DFT results

Task: estimate the GW (G₀W₀@PBEsol) result for zinc-blende AlAs [No. 216].
Answer: calculated bandgap energy 2.04 eV
As measured, AlAs (F-43m) has a band gap of 2.16 eV (cubic, indirect).